RPBE run on YCu6O8 (space group Fm-3m), (111) surface, slab: large finished: oxygen adsorption energy calculated with the RPBE functional = 3.01 eV, *OH adsorption energy ΔE from RPBE = 0.95 eV, difference in adsorption energy (O minus OH) calculated with the RPBE functional = 2.06 eV
HSE06 run on LiN3Zr2 (space group Immm) finished: theoretical Eg = 1.60 eV